{"compound": "amorphous SiO2 surface model (OH coverage = 4.1 nm⁻²)", "system": "band of the Si-O stretch of O bonded to Hf and Si (mixed with the antisymmetric Hf-O stretch of O bonded to Hf and Si; Si-O stretch of OH bonded to Si; the lower in wavenumber of 2 such; one mode per cell) at the reacting site after the step O-H* + O-HfCl3* → (O)2HfCl2* + HCl (earlier: HfCl4 binds at O-H and loses Cl as HCl), lateral cell size 1.5 nm²", "method": "rev-vdW-DF2", "remark": "one small patch, and a learned potential made the glass; the product may have lower forms", "mean bond distance of the stretching bonds [Å]": 1.629}